DFT results

HSE06 predicts that Cd3Se2Te (space group P3m1) has a theoretical lowest direct bandgap of 0.958 eV and a reciprocal of the direction-averaged inverse hole effective mass of 0.265 m0. HSE06+D3(BJ) gives GeH3BCl5PPb (space group P2_1/m) (at 1 gigapascals) a theoretical lowest direct bandgap of 1.883 eV. LDA gives monochlorogermane (space group Cmc2_1) (under biaxial strain of +2% in the (001) plane, other dimensions fixed) a theoretical lowest direct bandgap of 4.548 eV. HSE06 predicts that Sc4N2Te3 (space group Pnma) (-1.5% uniaxial strain along [100]) has a theoretical lowest direct bandgap of 1.830 eV, an energy relative to the unstrained structure of 1.457 meV/atom and a uniaxial stress σ (positive in tension) of -1.386 GPa. DD-r2SCANH predicts that C14H6Mn2O6 (space group P-1) (at 1.5 gigapascals) has a theoretical lowest direct bandgap of 5.442 eV. HSE06 predicts that Bi2UO6 (space group P-3m1) (+1% isotropic strain within the (0001) plane) has a theoretical lowest direct bandgap of 3.160 eV. optB88-vdW predicts that C26H20N2O4Te4 (space group C2/c) has a theoretical lowest direct bandgap of 0.902 eV. HSE06 gives ZrMgTe2 (space group P6_3/mmc) a theoretical lowest direct bandgap of 0.642 eV and a reciprocal of the direction-averaged inverse hole effective mass of 0.674 m0.